DFT results

hybrid DFT (HSE06) gives diffusion of interstitial P in C-type Y2O3 (path: the lowest for long-range travel, charge -1) (remark: a rival form or path lies close; not checked against measurements) an activation volume for migration (positive when the barrier increases with pressure) of 4.0 Å3, a minimum ∂E_m/∂ε_biax over orientations, (001) plane, tensile strain positive of -129 meV/%, a maximum ∂E_m/∂ε_biax over orientations, (001) plane, tensile strain positive of 10 meV/%, a (∂E_m/∂ε)_min over orientations, uniaxial stress along [110], tension positive of -111 meV/% and a max. dE_m/dε over orientations (uniaxial stress ∥ [110], tensile ε > 0) of 74 meV/%.

hybrid DFT (HSE06) predicts that diffusion of interstitial Ni in theta-Al2O3 (path: the lowest for long-range travel along one line, charge +2) (remark: a rival form or path lies close; not checked against measurements) has an activation volume for migration (positive when the barrier increases with pressure) of 1.0 Å3.

DFT (r2SCAN) predicts that Cl migration by the vacancy mechanism in wurtzite BeO (P63mc) (path: the lowest for long-range travel within one plane, on O's site, paired with a vacancy of O, charge +3) (remark: the pair may not be bound; a rival form or path lies close; not checked against measurements) has an activation volume for migration (positive when the barrier increases with pressure) of 2.6 Å3, a strain derivative of the migration barrier for biaxial strain in the (001) plane (tensile positive) of -77 meV/%, a (∂E_m/∂ε)_min over orientations, uniaxial stress along [100], tension positive of -53 meV/% and a max. dE_m/dε over orientations (uniaxial stress ∥ [100], tensile ε > 0) of 19 meV/%.